Simulation summary

Bi3SbSe6, sheet by SCAN => VBM depth below vacuum 5.92 eV
tin tungsten oxide (SnWO4) (No. 109), (110) slab, 9.5 Å thick film by r2SCAN+D3(BJ) (remark: doubtful: the cells may differ in a second way, such as a distortion that only some of them made, so their differences needn't come from the stated change) => VBM depth below vacuum 6.30 eV
SrCdSbF (P4/nmm), (100) surface, 4.4 Å film by PBE+D3(BJ) => VBM depth below vacuum 3.59 eV
Al5P2As3(100) surface (No. 119), 5.9 Å thick film by DFT-r2SCAN => VBM depth below vacuum 5.66 eV
zinc blende AlAs(110) surface, 10.1 Å thick film by BLYP => VBM depth below vacuum 5.11 eV; vs measured: AlAs (F-43m): ionisation energy 6 eV
zinc selenide (ZnSe), (11-20) film, roughly 8 Å in thickness, outermost Se sites occupied by Te by DFT (LDA) => VBM depth below vacuum 5.82 eV
sodium iodide (NaI), (110) film, thickness t ≈ 11 Å by PBEsol+D3(BJ) => VBM depth below vacuum 5.38 eV
magnesium cadmium zinc oxide (MgCdZn2O4) (No. 38), (010) slab, 7.9 Å thick film by DFT-PBEsol => VBM depth below vacuum 5.57 eV
theta-Al2O3(100) surface, 11.6 Å thick film by DFT-PBE => VBM depth below vacuum 6.93 eV
2H-CuGaO2 (P63/mmc), (10-10) surface, 10.2 Å film by DFT-PBEsol => VBM depth below vacuum 5.00 eV
GeBiSbTe4 (No. 11), sheet, layer count 2 by HSE06@PBE => VBM depth below vacuum 4.78 eV
BiSbSeTe2 (No. 6), sheet, layer count 2 by r2SCAN+D3(BJ) (remark: doubtful) => VBM depth below vacuum 5.57 eV